tetragonal Zr₂Pd₂InP (space group #122), ε_biax = +1.5% in the (100) plane by HSE06 → calculated smallest direct gap 0.634 eV, median energy of the optical transitions 2.771 eV
tetragonal Ba₂PbGe₂O₇ (space group #139), pressurized to 10 GPa by HSE06 → calculated smallest direct gap 3.747 eV